{"formula": "Ta3NbW4", "sg": "Pmmm", "case": "neutral Nb-on-Ta antisite (site 1 of 2), 32-atom cell", "xc": "mTASK", "N(E) within ~0.4 eV of E_F [states/eV per atom]": 0.685}
{"formula": "Sc3Pd4Ag", "sg": "R-3m", "xc": "WC", "N(E) within ~0.4 eV of E_F [states/eV per atom]": 0.606}